Ta₃Cr₃C [No. 227], (110)-oriented surface, without spin polarization
functional: r²SCAN
surface formation energy: 3.4 J m-2